monoclinic CoAsO$_{4}$ (C2/m); rVV10 (remark: without LO-TO splitting); highest zone-center phonon frequency 628 cm⁻¹
monoclinic Fe$_{3}$Pt$_{6}$MnNi$_{2}$ (C2/m); DFT-r2SCAN (remark: not the ground state); Poisson's ratio (Hill average) 0.318; longitudinal speed of sound in a polycrystal 4.718 km/s; transverse speed of sound in a polycrystal 2.438 km/s; elastic Debye temperature 338.2 K
BaGa$_{5}$, (10$\bar{1}$0)-cut slab, about 8 Å thick; DFT-r2SCAN; calculated band gap 0.00 eV
cubic SrIn$_{5}$ (F$\bar{4}$3m), $\mathrm{Ag_{In}}$ (6-fold site), 1 in 20; DFT-r2SCAN; lattice constant a 8.788 Å; mean distance from the doped site to its 6 nearest neighbours 2.955 Å; change in volume per atom -1.163 %
orthorhombic Y$_{4}$Au$_{6}$SiGe (Fmm2); PET-OMat-S (machine-learned potential) (remark: doubtful: the cell and its end members may not have kept one structure); energy of mixing from Y2Au3Ge and Y2Au3Si in the Pmm2 structure -0.932 meV/atom
MoReS3Se (P2/m), sheet, 2 layers; r²SCAN+D3(BJ); mean distance to the nearest neighbour 2.399 Å; height between the outermost atoms 9.414 Å; mean spacing of the layers 6.190 Å
tetragonal Pd$_{2}$AgCu$_{3}$ (P4/mmm); PET-OMat-S (machine-learned potential); lowest optical phonon at the zone centre (negative if imaginary) 97.85 cm⁻¹
tetragonal FeNiZn$_{2}$ (P4mm), $\mathrm{V_{Fe}}^{0}$, 32-atom cell; DFT-PBEsol; density of states within about 0.4 eV of the Fermi level 0.600 states/eV per atom; spin polarisation near the Fermi level -22.23 %; net spin moment of the cell 18.97 μB; largest spin moment on one atom 2.444 μB
orthorhombic yttrium orthochromite (Pnma), (001) slab, 10.4 Å film; DFT-PBEsol (remark: not the ground state); largest spin moment on one atom 2.236 μB
hexagonal Hf$_{3}$Ti$_{2}$Pt$_{3}$ (P6$_{3}$/mcm); SCAN; density of states within about 0.4 eV of the Fermi level 0.793 states/eV per atom
Zr3PdNi3As4 (Pm), neutral Pd-on-Ni antisite (11-fold site), 33-atom cell; DFT-r2SCAN; mean outward shift of the defect site's first shell of neighbours 0.042 Å; largest shift of a host atom 0.129 Å
trigonal La$_{2}$Pt$_{3}$NiIn$_{2}$ (P3m1), (11$\bar{2}$0) slab, 11.4 Å film; optB88-vdW; calculated band gap 0.00 eV
cubic V$_{2}$MoIr (Fm$\bar{3}$m), $\mathrm{Pt_{Ir}}$, 1 in 8; DFT-HSE06; density of states within about 0.4 eV of the Fermi level 0.818 states/eV per atom
tetragonal Mn$_{2}$CoAl (P4mm), $\mathrm{Fe_{Co}}$, 1 in 8; DFT-r2SCAN; density of states within about 0.4 eV of the Fermi level 0.701 states/eV per atom; spin polarisation near the Fermi level -24.78 %; net spin moment of the cell 62.84 μB; largest spin moment on one atom 3.441 μB
trigonal Sn$_{2}$Pt$_{3}$S$_{2}$Se$_{8}$ (P3m1), $\mathrm{Se_{i}}^{0}$, 45-atom cell; rVV10; density of states within about 0.4 eV of the Fermi level 0.251 states/eV per atom
hexagonal Ti$_{3}$Cr$_{2}$Si$_{3}$ (P6$_{3}$/mcm), substitutional vanadium on the Ti site, 1 in 12; r²SCAN+SOC; density of states within about 0.4 eV of the Fermi level 0.745 states/eV per atom
cubic PtPdNi$_{4}$ (F$\bar{4}$3m), $\mathrm{V_{Pd}}^{0}$, 24-atom cell; DFT-r2SCAN; spin polarisation near the Fermi level -75.45 %; largest spin moment on one atom 0.931 μB
Mo3VS3Se5 (P3m1), Sb substituting for Se (site 4 of 5), 1 in 15; rVV10; density of states within about 0.4 eV of the Fermi level 0.347 states/eV per atom; spin polarisation near the Fermi level -15.99 %; net spin moment of the cell 2.301 μB; largest spin moment on one atom 0.739 μB
orthorhombic Sc$_{6}$IrAg$_{5}$ (Immm); r²SCAN+SOC; density of states within about 0.4 eV of the Fermi level 0.726 states/eV per atom
monoclinic Ca$_{3}$Co$_{4}$Ga$_{2}$ (C2/m); DFT-r2SCAN; net magnetic moment 0.46 μB per atom
Zn3TeSe2 (I212121); DFT-PBEsol; mean electron effective mass 0.06 electron masses
SnSi4C (P3m1), B substituting for C, 1 in 4; DFT-HSE06; calculated widest gap near the Fermi level 0.497 eV; calculated gap between filled and empty levels 0.000 eV
monoclinic MgSbSe$_{2}$I (C2/m); DFT-HSE06; volume 28.3 Å³ per atom
rhombohedral HgMnF$_{6}$ (R$\bar{3}$), $\mathrm{V_{F}}^{0}$, 32-atom cell, from the pure elements; DFT-HSE06 (remark: doubtful: it includes the strain energy of another functional's geometry); formation energy 2.04 eV